| compound | space group | case | functional | remark | ¹³C hyperfine tensor eigenvalue with the smallest absolute value [MHz] | intermediate-magnitude principal value of the ¹³C hyperfine tensor [MHz] | ¹³C hyperfine tensor eigenvalue with the largest absolute value [MHz] | core spin-polarisation contribution to the ¹³C Fermi contact term [MHz] |
|---|---|---|---|---|---|---|---|---|
| 4H-silicon carbide | P6₃mc, #186 | interstitial oxygen, 4H polytype, charge -1, spin 1/2, about Cs symmetry, nucleus: C with 4 Si at 1.88 to 1.89 Å, 4.47 Å from the atom with the most spin, mean of 2 alike | HSE06 | this charge is never the stable one; probably depends on the cell's size | 23.9 | 23.9 | 27.1 | -0.44 |